Calculated properties

According to r²SCAN, the Ni-Pd-Cu compound Ni2Pd8Cu in No. 12 has a mean Ni Bader volume of 10.9 Å3, a mean Pd Bader volume of 15.2 Å3 and a mean Cu Bader volume of 11.3 Å3.

At the r²SCAN level, the Ti-Cr compound Ti2Cr in No. 139 shows a reflectance at a wavelength of 450 nm of 47 %, a reflectance at a wavelength of 550 nm of 54 %, a reflectance at a wavelength of 633 nm of 55 % and a reflectance at a wavelength of 650 nm of 54 %.

At the r2SCAN+rVV10 level, La4Sb3As in Cmmm shows an As-site Vzz of -0.43 ×10²¹ V/m², an EFG asymmetry (As) of 0.27, a magnitude of CQ(As) of 3.25 MHz and a highest nuclear quadrupole resonance frequency of arsenic of 1.64 MHz.

At the r2SCAN+rVV10 level, Br8La6Se in No. 148 shows a Re εr at 633 nm wavelength of 1.3 and an imaginary relative permittivity (2nk) at 633 nm of 11.

According to r2SCAN+rVV10, La3Pd3Sb4 in I-43d has a formation enthalpy of -1.13 eV/atom.

According to r²SCAN, the Ag-Ga-Al compound Ag3Ga3Al2 in No. 12 has a reflectance at a wavelength of 450 nm of 74 %, a reflectance at a wavelength of 550 nm of 71 %, a reflectance at a wavelength of 633 nm of 70 % and a reflectance at a wavelength of 650 nm of 70 %.

According to r²SCAN, B2O4Sr in No. 9 has a formation enthalpy of -2.87 eV/atom.

At the r²SCAN level, barium calcium technetium oxide (Ba3CaTc2O9) in No. 164 shows a valence-band hole effective mass within the ab plane of 2.1 m_0 and a c-axis hole effective mass of 16 m_0.

According to r²SCAN, I6O18PdRb2 in No. 148 has a formation enthalpy of -0.57 eV/atom.

At the r2SCAN+rVV10 level, bismuth manganese telluride (Bi6MnTe10) in No. 166 shows a Curie temperature TC of 4.5 K, a mean-field ordering temperature of 9.3 K, a Weiss temperature of 9.3 K and a bandwidth of spin-wave excitations of 1.4 meV.

At the HSE level, silver nickel ruthenium oxide (AgNi2RuO6) in No. 146 shows a computed direct band gap of 1.32 eV.

According to r²SCAN, lead zirconium titanium oxide (Pb3ZrTi2O9) in No. 8 has a stiffness coefficient c44 of 69.3 GPa, a stiffness coefficient c55 of 25.5 GPa, a stiffness coefficient c66 of 44.9 GPa, a stiffness coefficient c15 of 32.1 GPa, a stiffness coefficient c25 of -11.8 GPa and a stiffness coefficient c35 of 34.1 GPa.

According to r²SCAN, thallium promethium molybdenum oxide (TlPmMo2O8) in No. 126 has an electron DOS mass mde of 2.2 m_0, a CB effective density of states at 300 K of 8e+19 per cm³, a gap to the next-higher conduction band of 0.00 eV, a valence-band hole effective mass of 2.4 m_0, a density-of-states mass md* for holes of 4.6 m_0 and a VB effective density of states at 300 K of 2.5e+20 per cm³.

At the r²SCAN level, TaMnB3 in Cmcm shows a net magnetic moment μ of 0.00 μB/atom.

According to r²SCAN, NaNp2F9 in Pnma has a net magnetic moment μ of 0.50 μB/atom.

According to r²SCAN, Lu6Cu23 in Fm-3m has an imaginary part of the interband dielectric function at 0.5 eV of 132, an imaginary part of the interband dielectric function at 0.75 eV of 67, an imaginary part of the interband dielectric function at 1 eV of 52, an imaginary part of the interband dielectric function at 1.25 eV of 24, an imaginary part of the interband dielectric function at 1.5 eV of 16 and an imaginary part of the interband dielectric function at 2 eV of 12.